Task: estimate the rev-vdW-DF2 result for the Si<sub>3</sub>H<sub>8</sub>* → SiH<sub>3</sub>SiH<sub>2</sub>SiH<sub>2</sub>* + H* elementary reaction on Si-terminated PtSi ((011) facet, axes b < a < c) with an F precoverage of 5.1 per nm² (surface cell area 1.58 nm²).
Answer: transition-state Si–H bond length for the bond being broken 2.01 Å, modulus of the imaginary harmonic frequency of the transition structure on a rigid slab 308 1/cm, net QTAIM charge on the adsorbate in the transition state 0.47 e and zero-point vibrational energy correction to the forward reaction barrier -0.05 eV